formula  space group  system  method  result
TiP-type AsHf  -  ε<sub>biax</sub> = +2% in the (0001) plane  r²SCAN  reflectance (589 nm) 49.44 %; refractive index at 589 nm 2.630; extinction coefficient k at 589 nm 2.762; refractive index at 193 nm 1.848; extinction coefficient k at 193 nm 2.344
orthorhombic BMn  #63  ε<sub>biax</sub> = +1% in the (001) plane  LDA  electronic density of states near the Fermi level (within about 0.2 eV) 0.812 states/eV per atom; mean Fermi speed 2.306 10⁵ m/s; degree of spin polarisation around E<sub>F</sub> 27.11 %; maximum atom-resolved spin moment 1.550 μ_B